DFT results

We ran DFT-PBEsol on PtPdCuSn (space group I-4m2) and found that its elastic constant C13 is 167.7 GPa, its elastic constant C33 is 232.3 GPa, its elastic constant C44 is 63.69 GPa, its Drude plasma energy (mean over directions) is 6.619 eV, its Drude plasma energy (in the basal plane) is 5.545 eV and its Drude plasma energy (along c) is 8.363 eV.

When trigonal sodium tin gallium fluoride NaSnGaF₆ (space group P312) is calculated with DFT-PBEsol, the elastic constant C13 is 46.31 GPa, the elastic constant C33 is 66.49 GPa, the elastic constant C44 is 29.19 GPa, the Poisson's ratio (Hill average) is 0.357, the longitudinal speed of sound in a polycrystal is 4.494 km/s and the transverse speed of sound in a polycrystal is 2.119 km/s.